Calculated properties

Zr5Hf in Cmmm | r2SCAN | colour CIELAB (L*) 79 | colour CIELAB (a*) 2 | colour CIELAB (b*) 3 | colour CIELAB (C*) 3